DFT results

| formula | symmetry | system | method | remark | result |
|---|---|---|---|---|---|
| InGaZnO4 | P2/m | interstitial F next to interstitial F, Ga and Zn ordered in rows, charge -1, spin 1/2, about Cs symmetry, nucleus: F with 1 Ga at 1.89 Å and 1 Zn at 1.99 Å, part of the defect, 2.61 Å from the atom with the most spin, mean of 2 alike | DFT-HSE06 | this charge is never the stable one; in a test radical the isotropic part was over 25% off the all-electron value | ¹⁹F isotropic hyperfine interaction A_iso -9.69 MHz; anisotropic hf coupling A_aniso of ¹⁹F (A∥ = A_iso + 2A_aniso) 8.31 MHz |
| monoclinic HfO₂ | P2₁/c | defect pair of a substitutional aluminum impurity at the hafnium site and fluorine in an interstitial position (Al_Hf–Fᵢ), charge -1, spin 1/2, about C1 symmetry, nucleus: F with 3 Hf at 2.12 to 2.66 Å and 3 O at 2.36 to 2.42 Å, part of the defect, 2.36 Å from the atom with the most spin | DD-PBE0 on HSE06 geometries | this charge is never the stable one | ¹⁹F isotropic hyperfine interaction A_iso -7.78 MHz; anisotropic hf coupling A_aniso of ¹⁹F (A∥ = A_iso + 2A_aniso) 3.05 MHz; net spin within the atom's Voronoi cell 0.000 electrons |
| baddeleyite (ZrO₂) | - | substitutional fluorine impurity at the oxygen site (F_O), charge 0, spin 1/2, on the O site with 3 Zr at a mean 2.09 Å, about C1 symmetry, nucleus: F with 3 Zr at 2.19 to 2.28 Å and 1 O at 2.49 Å, part of the defect, 2.22 Å from the atom with the most spin | DFT-HSE06 | in a test radical the isotropic part was over 25% off the all-electron value | ¹⁹F isotropic hyperfine interaction A_iso 6.19 MHz; anisotropic hf coupling A_aniso of ¹⁹F (A∥ = A_iso + 2A_aniso) 6.54 MHz |
| zinc-blende SiC | - | substitutional fluorine impurity at the carbon site (F_C), 3C polytype, charge +2, spin 1/2, about C3v symmetry, nucleus: F with 1 Si at 1.82 Å, part of the defect, 2.35 Å from the atom with the most spin | PBEsol on HSE06 geometries | probably depends on the cell's size; in a test radical the isotropic part was over 25% off the all-electron value | ¹⁹F isotropic hyperfine interaction A_iso 899 MHz; anisotropic hf coupling A_aniso of ¹⁹F (A∥ = A_iso + 2A_aniso) 3.60 MHz |
| low quartz (SiO₂) | - | defect pair of a substitutional carbon impurity at the oxygen site and fluorine in an interstitial position (C_O–Fᵢ), charge 0, spin 1/2, about C1 symmetry, nucleus: F with 1 C at 1.36 Å, part of the defect, 1.36 Å from the atom with the most spin | PBEsol on HSE06 geometries | in a test radical the isotropic part was over 25% off the all-electron value | ¹⁹F isotropic hyperfine interaction A_iso 59.0 MHz; anisotropic hf coupling A_aniso of ¹⁹F (A∥ = A_iso + 2A_aniso) 247 MHz |
| Si | - | defect pair of a substitutional tin dopant and fluorine in an interstitial position (Sn_Si–Fᵢ), charge 0, spin 1/2, about Cs symmetry, nucleus: F with 1 Si at 1.66 Å and 1 Sn at 2.20 Å, part of the defect, 2.2 Å from the atom with the most spin | DD-PBE0 on HSE06 geometries | this charge is never the stable one; probably depends on the cell's size | ¹⁹F isotropic hyperfine interaction A_iso 196 MHz; anisotropic hf coupling A_aniso of ¹⁹F (A∥ = A_iso + 2A_aniso) 6.18 MHz; net spin within the atom's Voronoi cell 0.021 electrons |
| sapphire (Al₂O₃) | - | defect pair of a substitutional fluorine impurity at the oxygen site and hydrogen in an interstitial position (F_O–Hᵢ), charge +1, spin 1/2, about C1 symmetry, nucleus: F with 4 Al at 1.93 to 2.20 Å and 1 H at 2.01 Å, part of the defect, 2.01 Å from the atom with the most spin | DFT-HSE06 | this charge is never the stable one; in a test radical the isotropic part was over 25% off the all-electron value | ¹⁹F isotropic hyperfine interaction A_iso 311 MHz; anisotropic hf coupling A_aniso of ¹⁹F (A∥ = A_iso + 2A_aniso) 59.9 MHz |
| bixbyite In₂O₃ | Ia3̄ | defect pair of a substitutional germanium impurity at the indium site and fluorine in an interstitial position (Ge_In–Fᵢ), charge +1, spin 1/2, on the In site with 6 O at a mean 2.18 Å, about C1 symmetry, nucleus: F with 2 In at 2.10 to 2.14 Å and 1 O at 2.34 Å, part of the defect, 2.34 Å from the atom with the most spin | DD-PBE0 on HSE06 geometries | a lower, rearranged state exists | ¹⁹F isotropic hyperfine interaction A_iso 80.2 MHz; anisotropic hf coupling A_aniso of ¹⁹F (A∥ = A_iso + 2A_aniso) 101 MHz; net spin within the atom's Voronoi cell 0.048 electrons |
| ordered Hf₀.₅Zr₀.₅O₂ | Pc | defect pair of a substitutional fluorine impurity at the oxygen site and hydrogen in an interstitial position (F_O–Hᵢ), polar orthorhombic phase, Hf and Zr in alternate (001) planes, charge +1, spin 1/2, on the O site with 1 Hf and 2 Zr at a mean 2.11 Å, about C1 symmetry, nucleus: F with 2 Zr at 2.20 to 2.30 Å, 1 Hf at 2.25 Å and 1 O at 2.46 Å, part of the defect, 2.2 Å from the atom with the most spin | r²SCAN on HSE06 geometries | this charge is never the stable one; in a test radical the isotropic part was over 25% off the all-electron value | ¹⁹F isotropic hyperfine interaction A_iso 5.13 MHz; anisotropic hf coupling A_aniso of ¹⁹F (A∥ = A_iso + 2A_aniso) 6.45 MHz |
| zinc-blende Si₀.₅Ge₀.₅ | F4̄3m | defect pair of a germanium vacancy and fluorine in an interstitial position (V_Ge–Fᵢ), an ordered alloy, charge -2, spin 1/2, about Cs symmetry, nucleus: F with 1 Si at 1.62 Å, part of the defect, 2.77 Å from the atom with the most spin | DD-PBE0 on HSE06 geometries | rough, as it's sensitive to the k-mesh | ¹⁹F isotropic hyperfine interaction A_iso 0.37 MHz; anisotropic hf coupling A_aniso of ¹⁹F (A∥ = A_iso + 2A_aniso) 10.8 MHz |
| rutile GeO2 | P42/mnm | F on O's site next to a vacancy of Ge, charge -2, spin 1/2, about Cs symmetry, nucleus: F with 2 Ge at 1.90 to 1.91 Å, part of the defect, 3.97 Å from the atom with the most spin | DD-PBE0 on HSE06 geometries | - | ¹⁹F isotropic hyperfine interaction A_iso -0.15 MHz; anisotropic hf coupling A_aniso of ¹⁹F (A∥ = A_iso + 2A_aniso) 1.05 MHz; net spin within the atom's Voronoi cell 0.000 electrons |
| Ge | - | defect pair of the vacancy and fluorine in an interstitial position (V_Ge–Fᵢ), at the measured lattice, charge -2, spin 1/2, about C1 symmetry, nucleus: F with 1 Ge at 1.80 Å, part of the defect, 2.6 Å from the atom with the most spin | PBEsol on HSE06 geometries | probably depends on the cell's size; sensitive to the k-mesh; in a test radical the isotropic part was over 25% off the all-electron value | ¹⁹F isotropic hyperfine interaction A_iso 16.0 MHz; anisotropic hf coupling A_aniso of ¹⁹F (A∥ = A_iso + 2A_aniso) 12.8 MHz |
| cubic Y₂O₃ | Ia3̄ | substitutional fluorine impurity at the oxygen site (F_O), charge 0, spin 1/2, about C1 symmetry, nucleus: F with 4 Y at 2.33 to 2.60 Å, part of the defect, 2.6 Å from the atom with the most spin | DFT-HSE06 | this charge is never the stable one; in a test radical the isotropic part was over 25% off the all-electron value | ¹⁹F isotropic hyperfine interaction A_iso 75.9 MHz; anisotropic hf coupling A_aniso of ¹⁹F (A∥ = A_iso + 2A_aniso) 5.12 MHz |
| sinoite (Si₂N₂O) | - | defect pair of a substitutional fluorine impurity at the oxygen site and a nitrogen vacancy (F_O–V_N), charge -1, spin 1/2, about C1 symmetry, nucleus: F with 1 Si at 1.68 Å, part of the defect, 1.68 Å from the atom with the most spin | DFT-HSE06 | in a test radical the isotropic part was over 25% off the all-electron value | ¹⁹F isotropic hyperfine interaction A_iso 98.2 MHz; anisotropic hf coupling A_aniso of ¹⁹F (A∥ = A_iso + 2A_aniso) 23.8 MHz |
| wurtzite GaN | P63mc | F on N's site next to a vacancy of Ga, charge +2, spin 3/2, about Cs symmetry, nucleus: F with 3 Ga at 2.09 to 2.14 Å, part of the defect, 3.56 Å from the atom with the most spin | PBEsol on HSE06 geometries | a state with opposed spins is lower; the ground state is unsure; in a test radical the isotropic part was over 25% off the all-electron value | ¹⁹F isotropic hyperfine interaction A_iso -3.56 MHz; anisotropic hf coupling A_aniso of ¹⁹F (A∥ = A_iso + 2A_aniso) 2.16 MHz |
| HfSiO₄ | I4₁/amd | substitutional fluorine impurity at the oxygen site (F_O), charge 0, spin 1/2, about Cs symmetry, nucleus: F with 2 Hf at 2.09 to 2.24 Å and 1 O at 2.39 Å, part of the defect, 2.56 Å from the atom with the most spin | DD-PBE0 on HSE06 geometries | this charge is never the stable one | ¹⁹F isotropic hyperfine interaction A_iso -1.24 MHz; anisotropic hf coupling A_aniso of ¹⁹F (A∥ = A_iso + 2A_aniso) 1.58 MHz; net spin within the atom's Voronoi cell 0.000 electrons |